Simulation summary

Q: What does LDA give for an As dopant on a S site (As_S) (3-fold site) in a sheet of ordered Bi₂S₁.₅Te₁.₅ (1 in 6) (remark: doubtful: it includes the strain energy of another functional's geometry)?
A: The substitution energy is 1.71 eV.

Task: estimate the PBEsol result for a Nb dopant on a Lu site (Nb_Lu) in intermetallic Lu₂CoAl₈ in Cmmm, #65 (1 in 6).
Answer: substitution energy 0.64 eV

Q: What does PBE give for Sc substituting for Ti (3-fold site) in Ti8C5 in R-3m (1 in 16)?
A: The substitution energy is 0.44 eV.

Task: estimate the SevenNet-l3i5+D3(BJ) (machine-learned potential) result for N substituting for O in LiInO2 in R-3m (1 in 14).
Answer: substitution energy 4.53 eV

Task: estimate the r2SCAN+D4 result for a Li dopant on a Zn site (Li_Zn) in ordered Mg₀.₅Zn₀.₅O in P4/mmm, #123 (under -1.5% of biaxial strain in the (001) plane, 1 in 8) (remark: doubtful: it includes the strain energy of another functional's geometry).
Answer: substitution energy -0.13 eV

Task: estimate the r2SCAN result for Cd substituting for In in Sc3In2N5 in R-3m (1 in 6).
Answer: substitution energy 1.79 eV

Task: estimate the PBE result for a Ga dopant on a Zn site (Ga_Zn) (site 2 of 3) in ordered Mg₀.₄Zn₀.₆O in Cm, #8 (1 in 9).
Answer: substitution energy -0.02 eV

Task: estimate the PBE result for Al substituting for Sn in Mn2HgSn in Pmmm (1 in 8).
Answer: substitution energy -0.58 eV

Task: estimate the PBE result for a Pd dopant on an Ag site (Pd_Ag) in intermetallic Ta₆AuAg in Pm3̄, #200 (1 in 4) (remark: doubtful: it includes the strain energy of another functional's geometry).
Answer: substitution energy -1.67 eV

Q: What does PBE+D3(BJ) give for a Cl dopant on a S site (Cl_S) (next to 3 Nb) in NbMoSSe₃ in P3m1, #156 (1 in 6)?
A: The substitution energy is -0.57 eV.

Q: What does MS2 give for In substituting for Si (site 5 of 5) in SiGe in P1 (1 in 15) (remark: doubtful: it includes the strain energy of another functional's geometry)?
A: The substitution energy is 0.95 eV.

Task: estimate the PBE result for W substituting for Nb in Li2NbAsO6 in R3 (1 in 4) (remark: doubtful: it includes the strain energy of another functional's geometry).
Answer: substitution energy 2.22 eV